SrAuAs in P6̄m2, using the SrAuP cell parameters / r2SCAN meta-GGA (remark: without LO-TO splitting) / highest optical phonon frequency at Γ: 205 cm⁻¹
MnIrCoGe in F4̄3m / r2SCAN meta-GGA / calculated E_gap: 0.00 eV
TlIn4Cl2Br3 in C2/m / DFT (PBEsol) (remark: doubtful) / hole eff. mass (directional harmonic avg.): 0.271 m0
Mg3ZnSe4 in Cmmm / DFT (PBEsol) (remark: doubtful) / hole eff. mass (directional harmonic avg.): 0.551 m0
Cd5SSe4 in R3m / DFT (PBEsol) / bulk modulus B: 54 GPa
CrB in Cmcm, +2.25% shear strain between [001] and [010] / AM05 / wavenumber of the lowest-lying optical phonon at the Brillouin zone centre (negative if imaginary): 286.2 cm⁻¹
In₂B₃P₂Sb₃ in Imm2 / r²SCAN+SOC (remark: doubtful) / density of states within about 0.2 eV of the Fermi energy: 0.154 states/eV per atom
ordered Mg₀.₅Zn₀.₅Te in P4̄m2, uniaxial strain ε = -2.4% along [001] / PET-MAD-S 1.6 (machine-learned potential) / κ_l,avg (300 K): 13.63 W/mK / κ_L (⊥ c, 300 K): 14.40 W/mK / κ_L along the c axis at room temperature: 12.10 W/mK / mean κ_lat of the monoisotopic crystal at room temperature: 14.22 W/mK
InAlB2P4 in Pmm2 / r2SCAN meta-GGA (remark: without LO-TO splitting) / highest optical phonon frequency at Γ: 657 cm⁻¹
wurtzite BeO in P63mc, +2% biaxial strain in the (10-10) plane, other dimensions held / DFT (PBEsol) / static dielectric constant ε_0: 7.5; vs experiment: unstrained BeO (P63mc): static permittivity 6.8 (ceramic)
LuAl in Pm-3m, -1.6% uniaxial strain along [001] / DFT (PBEsol) / density of states within about 0.2 eV of the Fermi energy: 0.400 states/eV per atom / average v_F: 6.352 10⁵ m/s / E_strain: 0.560 meV atom⁻¹ / σ_uniaxial (tensile > 0): -0.606 GPa
In2GaAl3P6 in P-4m2 / AK13 / mean electronic dielectric constant ε_∞: 7.264 / mean long-wavelength refractive index: 2.695